{"formula": "interstitially incorporated Sn in amorphous Zr2Al2O7", "case": "cell average, taking the minimum-energy configuration from each cell", "xc": "r2SCAN+rVV10 on r2SCAN geometries", "remark": "not checked against measurements; a learned potential made the glass; charge or spin leaves the guest in some cells; a charge between them is left out, as it didn't stay on the guest", "charge-state transition level (2+/0) referenced to the VBM [eV]": 3.19}
{"formula": "α-quartz SiO2(0001) with Si–O–Si bridges closing the surface and no hydroxyls", "case": "C atom (bonded to 3 H and Al; one of 2 alike) of intact adsorbed AlMe2(OiPr), coverage = 0.70/nm2", "xc": "r2SCAN+rVV10", "minimum C–H bond length [angstrom]": 1.09, "largest bond length d(C–H) [angstrom]": 1.10, "d_C-Al [angstrom]": 1.95, "height relative to the topmost heavy atom of the surface before adsorption [angstrom]": 2.7}
{"formula": "outward hopping of O atoms at the CoSi2(110) surface with Co/Si termination", "case": "1.2 O atoms/nm², from the most stable subsurface site within 2.15 Å of the surface to the most stable surface site", "xc": "rev-vdW-DF2 + harmonic transition-state theory", "remark": "not checked against measurements; a lower route may have been missed", "log₁₀[k(200 °C)/s⁻¹]": 5.5, "log₁₀[k(300 °C)/s⁻¹]": 6.8, "log₁₀[k(400 °C)/s⁻¹]": 7.7}
{"formula": "W", "sg": "Im-3m", "case": "ordered substitutional alloy with Ir occupying 1/16 of the W sites, W15Ir (Pm-3m), neutral cell", "xc": "GGA-PBEsol", "average cell edge a reduced to the host unit cell [angstrom]": 3.148}
{"formula": "CH3CHC(a) → CH2CHC(a) + H(a) on the Pt(111) facet", "xc": "harmonic transition-state theory on rev-vdW-DF2", "remark": "this method missed its lab check on barriers", "log10(kf/s⁻¹) at 200 °C": 4.3, "log10(kf/s⁻¹) at 300 °C": 5.8, "log10(kf/s⁻¹) at 400 °C": 6.9, "log10(k_rev/s⁻¹) at 300 °C, per site at unit coverages": 6.5}
{"formula": "unsupported (001) nanosheet comprising 6 cationic layers of antipolar Pbca-ZrO2", "case": "Miller indices based on a 10.1 × 5.3 × 5.1 Å unit cell, unpassivated, 2 Y_Zr + 1 V_O per 53 Å² cell, Y in the surface cation layer", "xc": "one-shot HSE06 on r2SCAN+rVV10 orbitals and geometries", "remark": "not checked against measurements; includes a lasting rearrangement of the host; the k-mesh can miss a band edge", "depth of the valence band maximum below the vacuum level of the face near the dopants [eV]": 7.57, "ionisation energy of the far face [eV]": 7.60, "electron affinity χ on the dopant side [eV]": 2.64, "electron affinity Eea of the film face away from the dopants [eV]": 2.66, "computed energy gap (counting any surface states) [eV]": 4.9}
{"formula": "6.25 cat.% Al-doped tetragonal (P42/nmc) ZrO2 with charge-compensating vacancies on 1.56% of the oxygen sites and the dopants filling consecutive cation planes perpendicular to the c axis of the polar phase", "case": "no external stress, supercell composition Zr30Al2O63", "xc": "GGA-PBEsol", "remark": "the same calculation in r2SCAN+rVV10 missed its lab check", "ΔE vs. Pca2_1 [meV per formula unit]": 5.7}
{"formula": "cuprite Cu2O", "case": "nitrogen–zinc complex (N(O)–Zn(Cu)), q = 0", "xc": "r²SCAN", "remark": "such values missed their lab check, which had only other elements", "initial-state Cu 2p BE shift vs. the perfect crystal (avg. of 3 atoms, 2.3 Å from defect center) [eV]": 0.03, "initial-state Cu 2p BE shift vs. the perfect crystal (avg. of 6 atoms, 3.2 Å from defect center) [eV]": 0.11, "average initial-state Cu 2p core-level shift (CLS, binding-energy scale) from pristine bulk for 2 atoms in the shell 3.8 Å from the defect center, lower in value of the shell's 2 environments [eV]": -0.13, "average initial-state Cu 2p core-level shift (CLS, binding-energy scale) from pristine bulk for 3 atoms in the shell 3.8 Å from the defect center, higher in value of the shell's 2 environments [eV]": 0.09, "initial-state Cu 2p BE shift vs. the perfect crystal (avg. of 3 atoms, 4.3 Å from defect center) [eV]": -0.14}
{"formula": "rhodium (100) surface, bare before adsorption, with 27.9 × 10¹⁴ H atoms/cm² adsorbed", "case": "reaction H(g) → H(surface), surface unit cell of 1.15 nm²", "xc": "rev-vdW-DF2//r2SCAN+rVV10", "remark": "r2SCAN+rVV10 missed its lab check; r2SCAN+rVV10's magnetism here may be an artefact", "average ΔE of reaction over the coverage range from zero to the present coverage [eV]": -2.79}
{"formula": "C diffusion along the (11-21)[1-100] symmetric tilt grain boundary in hcp Ru", "xc": "RPBE", "remark": "the same calculation in r2SCAN missed its lab check", "barrier to interstitial diffusion of C along [1-100] [eV]": 1.04, "barrier to interstitial diffusion of C along [11-2-6] [eV]": 1.04}
{"formula": "beta-Si3N4", "case": "carbon–germanium complex (C(Si)–Ge(Si)), charge -1, spin 1/2, about C1 symmetry, nucleus: Ge with 4 N at 1.81 to 1.88 Å, part of the defect, 3.02 Å from the atom with the most spin", "xc": "r2SCAN on HSE06 geometries", "remark": "the isotropic part lacks core polarization", "⁷³Ge isotropic HF parameter a [MHz]": -90.7, "⁷³Ge anisotropic hf coupling A_aniso (A∥ = A_iso + 2A_aniso) [MHz]": -2.55}
{"formula": "cyclo[CH(SiH3)CHCHCHCH] adsorbed on Si-terminated ZrSi2(021) (axes c < a < b)", "xc": "rev-vdW-DF2", "minimum adsorbate–surface C–Si distance [angstrom]": 1.99, "Si–H bond distance in the adsorbate [angstrom]": 1.49, "Si–C bond distance in the adsorbate [angstrom]": 1.90, "maximum C–C bond distance in the adsorbate [angstrom]": 1.56}
{"formula": "a-InGaZnO (In:Ga:Zn = 3:2:1)", "case": "In atom (bonded to 5 O at 2.04 to 2.24 Å), sample 6, generated by quenching, no defect introduced", "xc": "r2SCAN with semicore states", "remark": "such values missed their lab check, which had only other elements; a learned potential made the glass", "QCC C_Q for In-115 [MHz]": -297}
{"formula": "diffusion of the Si self-interstitial along the coincidence interface of Si-terminated NiSi2(111) with Ta-terminated WC-type TaN(0001)", "case": "7:12 supercell match, relative rotation 10.9°, with the strain (-1% and -1%) applied to TaN", "xc": "r²SCAN", "remark": "this method missed its lab check; an idealized interface; a path might leave an antisite behind", "diffusion barrier along [-101] [eV]": 1.89, "diffusion barrier along [1-21] [eV]": 1.89}
{"formula": "InP", "case": "iron-on-indium substitution, charge -1, spin 2, about D2d symmetry, nucleus: P with 1 Fe at 2.43 Å and 3 In at 2.54 to 2.55 Å, 2.43 Å from the atom with the most spin, mean of 4 alike", "xc": "HSE", "remark": "the isotropic part lacks core polarization", "isotropic component of the phosphorus-31 hyperfine tensor [MHz]": 23.4, "³¹P anisotropic hyperfine coupling constant b (A∥ = a + 2b) [MHz]": 1.09}
{"formula": "surface obtained from bare rutile SnO2(110) by removing 1.6 O per nm² and incorporating 2 Br for every O lost", "case": "surface unit cell of 1.29 nm²", "xc": "HSE06//r2SCAN+rVV10", "remark": "sensitive to the slab's thickness", "vacuum-referenced VBM of the slab's upper half [eV]": -7.87, "local LUMO energy in the slab's upper half (vacuum level as zero) [eV]": -5.61}